| formula | space group | theory | lowest optical phonon at the zone centre (negative if imaginary) [cm⁻¹] |
|---|---|---|---|
| rhombohedral ordered PbHgSe0.5Te1.5 | #166 | PET-MAD-S 1.6 (machine-learned potential) | -48.34 |